Formula  Space group  Theory  DOS within ~0.2 eV of EF [states/eV per atom]
ScZr₄Ru₅  #123  DFT (r2SCAN)  0.268